DFT results

RhPtNiGa (space group F-43m), +1.5% biaxial strain in the (110) plane by DFT (r2SCAN) -> net magnetization 0.31 μB/atom
CuAs2O6 (space group P-1), -0.8% [010] uniaxial strain by vdW-DF -> net magnetization 0.11 μB/atom